Calculated properties

Within r2SCAN+rVV10, a surface Si atom (bonded to 3 Co and 3 Si, and to C of the adsorbate; level with the adsorbate-free surface's top heavy atom) beside intact adsorbed acetylacetone (enol) on bare CoSi2(111), ending in a Si-Co-Si trilayer (coverage 0.91 per nm²) is found to have a d_min(Si–Co) of 2.25 Å, a maximum Si–Co bond length of 2.33 Å, a d_min(Si–Si) of 2.54 Å, a longest Si–Si bond length of 2.60 Å and a Si–C(ads) bond length of 2.11 Å.